Simulation summary

At the DFT (PBEsol) level, cubic BaF₂ in Fm-3m (ε = +2.4% along [001], all other strain components zero) shows an energy relative to the unstrained cell of 2.590 meV/atom and a uniaxial stress, positive in tension of 2.189 GPa.
According to DFT (PBEsol), cassiterite (SnO₂) (uniaxially strained by -0.5% along [001]) has an energy relative to the unstrained cell of 0.304 meV/atom and a uniaxial stress, positive in tension of -1.512 GPa.
At the DFT (PBE) level, galena (PbS) in Fm-3m (+2.4% biaxial strain in the (001) plane) shows an energy relative to the unstrained cell of 12.00 meV/atom and a mean in-plane stress, positive in tension of 2.805 GPa.
According to PET-MAD-S 1.6 (machine-learned potential), zinc-blende BeSe (-2.25% biaxial (001) strain at constant perpendicular cell length) has an energy relative to the unstrained cell of 10.17 meV/atom and a mean in-plane stress, positive in tension of -4.458 GPa.
At the SCAN level, trigonal ordered Si₀.₅Ge₀.₅ in P-3m1 (+2% (0001) biaxial strain) shows an energy relative to the unstrained cell of 11.36 meV/atom and a mean in-plane stress, positive in tension of 4.069 GPa.
According to r2SCAN meta-GGA, tetragonal ordered Si₀.₅Ge₀.₂₅Sn₀.₂₅ in P-4m2 (-1% (001) biaxial strain) has an energy relative to the unstrained cell of 2.116 meV/atom and a mean in-plane stress, positive in tension of -1.372 GPa.
According to PET-OMat-S (machine-learned potential), ZnSiN2 in P3m1 (-1% biaxial strain in the (0001) plane) has an energy relative to the unstrained cell of 2.506 meV/atom and a mean in-plane stress, positive in tension of -3.781 GPa.
According to PET-OMat-S (machine-learned potential), BN in F-43m (+2.4% uniaxial strain along [110], other dimensions held) has an energy relative to the unstrained cell of 8.504 meV/atom and a uniaxial stress, positive in tension of 19.23 GPa.
At the SevenNet-0 (machine-learned potential) level, beta-Sn (+4.5% biaxial (001) strain at constant perpendicular cell length) shows an energy relative to the unstrained cell of 27.02 meV/atom and a mean in-plane stress, positive in tension of 2.946 GPa.
At the PET-OMAD-S (machine-learned potential) level, moissanite-6H (SiC) (uniaxially strained by -0.8% along [0001]) shows an energy relative to the unstrained cell of 1.046 meV/atom and a uniaxial stress, positive in tension of -4.112 GPa.
At the PBE+D3(BJ) level, rhombohedral ordered ZnS₀.₅Te₀.₅ in R3m (+2.25% (0001) biaxial strain) shows an energy relative to the unstrained cell of 7.642 meV/atom and a mean in-plane stress, positive in tension of 2.455 GPa.
According to DFT (PBEsol), orthorhombic FeS₂ (uniaxially strained by -1.5% along [001]) has an energy relative to the unstrained cell of 2.726 meV/atom and a uniaxial stress, positive in tension of -4.342 GPa.
According to PET-OMat-S+D3(BJ) (machine-learned potential), trigonal CaMg₂N₂ in P-3m1 (-1.6% (0001) biaxial strain) has an energy relative to the unstrained cell of 5.501 meV/atom and a mean in-plane stress, positive in tension of -4.436 GPa.
At the PET-OMat-S (machine-learned potential) level, hcp Cd in P6₃/mmc (sheared by +1.5% between the [0001] and [11-20] axes) shows an energy relative to the unstrained cell of 0.128 meV/atom and a shear stress of 0.118 GPa.
At the DFT (PBE) level, wurtzite CdS (+0.5% (0001) biaxial strain) shows an energy relative to the unstrained cell of 0.031 meV/atom and a mean in-plane stress, positive in tension of 0.466 GPa.
At the rev-vdW-DF2 level, C in R-3m (-3% biaxial strain in the (0001) plane) shows an energy relative to the unstrained cell of 67.86 meV/atom and a mean in-plane stress, positive in tension of -42.41 GPa.
At the MACE-MPA-0 (machine-learned potential) level, trigonal LaAl₂Ge₂ in P-3m1 (uniaxially strained by +2% along [0001]) shows an energy relative to the unstrained cell of 1.430 meV/atom and a uniaxial stress, positive in tension of 0.952 GPa.
According to DFT (PBE), GaSb-I (-1.2% (001) biaxial strain) has an energy relative to the unstrained cell of 2.075 meV/atom and a mean in-plane stress, positive in tension of -0.961 GPa.
At the DFT (PBE) level, δ-HAlO₂ in Pmn2₁ (+1.5% (001) biaxial strain) shows an energy relative to the unstrained cell of 3.764 meV/atom and a mean in-plane stress, positive in tension of 5.363 GPa.
According to DFT (PBEsol), zinc-blende ZnSe in F-43m (+2% biaxial strain in the (111) plane) has an energy relative to the unstrained cell of 6.483 meV/atom and a mean in-plane stress, positive in tension of 2.490 GPa.
At the DFT (PBEsol) level, trigonal TiSi₂C₃ in P3m1 (-1.5% (0001) biaxial strain) shows an energy relative to the unstrained cell of 8.016 meV/atom and a mean in-plane stress, positive in tension of -7.393 GPa.
According to GFN1-xTB (tight binding), zinc-blende BP in F-43m (+1% uniaxial strain along [111], other dimensions held) has an energy relative to the unstrained cell of 1.379 meV/atom and a uniaxial stress, positive in tension of 3.655 GPa.
At the PET-OMAD-S (machine-learned potential) level, OsO2 in P42/mnm (+1% biaxial strain in the (001) plane) shows an energy relative to the unstrained cell of 2.698 meV/atom and a mean in-plane stress, positive in tension of 3.970 GPa.
According to PET-OMAD-S (machine-learned potential), cubic ZrC (sheared by +3.38% between the [110] and [001] axes) has an energy relative to the unstrained cell of 5.243 meV/atom and a shear stress of 4.205 GPa.
At the MACE-MPA-0+D3(BJ) (machine-learned potential) level, rhombohedral B₂PSb in R3m (+2% (0001) biaxial strain) shows an energy relative to the unstrained cell of 7.664 meV/atom and a mean in-plane stress, positive in tension of 4.152 GPa.
At the PET-OMAD-S (machine-learned potential) level, tetragonal Hf₂Au in I4/mmm (+0.8% (001) biaxial strain) shows an energy relative to the unstrained cell of 0.447 meV/atom and a mean in-plane stress, positive in tension of 0.454 GPa.
According to PET-OMat-S (machine-learned potential), Al2AsSb in P-4m2 (-2.4% uniaxial strain along [001]) has an energy relative to the unstrained cell of 2.935 meV/atom and a uniaxial stress, positive in tension of -1.391 GPa.
At the DFT (PBE) level, ZB InP (+1.5% (111) biaxial strain) shows an energy relative to the unstrained cell of 4.219 meV/atom and a mean in-plane stress, positive in tension of 1.871 GPa.
According to GFN1-xTB (tight binding), rock-salt TiC in Fm-3m (+0.8% biaxial strain in the (110) plane) has an energy relative to the unstrained cell of 2.012 meV/atom and a mean in-plane stress, positive in tension of 3.849 GPa.
According to r2SCAN meta-GGA, B3 AlP (sheared by +2.4% between the [110] and [001] axes) has an energy relative to the unstrained cell of 2.486 meV/atom and a shear stress of 1.621 GPa.
At the r2SCAN meta-GGA level, Al3NP2 in P3m1 (+1.6% biaxial strain in the (11-20) plane, other dimensions held) shows an energy relative to the unstrained cell of 6.897 meV/atom and a mean in-plane stress, positive in tension of 3.966 GPa.
According to LAK, zinc-blende GaAs in F-43m (+1.5% biaxial strain in the (001) plane) has an energy relative to the unstrained cell of 3.929 meV/atom and a mean in-plane stress, positive in tension of 1.550 GPa.